UNiSb2 [P4/nmm], (100) surface, 8.6 Å film
functional: PBEsol+SOC
WF: 4.07 eV

tetragonal Al$_8$Cr$_4$Lu [I4/mmm], neutral Lu-on-Al antisite defect ($\mathrm{Lu_{Al}}$) (12-fold site), 26-atom supercell, referenced to the pure elements
functional: GGA-PBEsol
remark: doubtful
defect formation energy: 1.94 eV

ZrCoGe [Pnma], (010) surface, 5.8 Å film
functional: r2SCAN+rVV10
E$_{surf}$: 2.45 J/m²

Li3Ag4Au4 [Cm]
functional: PET-OMAD-S (machine-learned potential)
speed of sound (shear waves, polycrystal): 1.694 km s⁻¹
θ$_D$ from elastic constants: 225.2 K

rhombohedral Rh$_2$Sn$_4$Zn [R$\bar{3}$m], neutral Sn interstitial ($\mathrm{Sn_{i}}$), 28-atom simulation cell
functional: r2SCAN+SOC
average DOS within approximately ±0.4 eV of the Fermi level: 0.371 states/eV per atom

trigonal MoNNb [P3m1]
functional: r²SCAN
average DOS within approximately ±0.2 eV of the Fermi level: 0.621 states/eV per atom
⟨v$_F$⟩: 5.715 10⁵ m/s

monoclinic FLa$_2$NSe [C2/m], (110)-oriented surface, 7.6 Å thick
functional: HSE
remark: doubtful: the cells may differ in a second way, such as a distortion that only some of them made, so their differences needn't come from the stated change
CBM depth below vacuum: 1.46 eV

triclinic O$_8$Pb$_2$Ti$_3$ [P$\bar{1}$], substitutional Ga on the Pb site ($\mathrm{Ga_{Pb}}$), 1 out of 4
functional: PBEsol+DMFT
largest lasting magnetic moment of any d shell in the paramagnetic regime: 0.810 Bohr magnetons
maximum equal-time d-shell moment: 1.358 Bohr magnetons

tetragonal Cu$_4$PdPt$_5$ [P4/mmm]
functional: optB88-vdW
remark: doubtful
average DOS within approximately ±0.2 eV of the Fermi level: 1.059 states/eV per atom

tetragonal Al$_3$CuPt$_4$Sr$_2$ [P$\bar{4}$m2], neutral missing Al atom ($\mathrm{v_{Al}}$) (4-fold site), 30-atom supercell, referenced to the pure elements
functional: GGA-PBEsol
defect formation energy: 2.08 eV

tetragonal In$_3$O$_2$Y$_6$ [I4/mmm]
functional: GGA-PBEsol
average DOS within approximately ±0.4 eV of the Fermi level: 0.543 states/eV per atom
VRH shear modulus G: 32.04 GPa
Hill-averaged Young's modulus: 83.64 GPa
stiffness matrix element C11: 115.2 GPa
stiffness matrix element C12: 56.39 GPa
stiffness matrix element C13: 48.74 GPa

Ga$_2$Mg$_6$Mn, film, in (10$\bar{1}$0) orientation,, thickness ≈ 14 Å, indices referred to the ordered cell, Al substituted for the outermost Ga
functional: GGA-PBEsol
total magnetic moment per atom: 0.36 μ_B/atom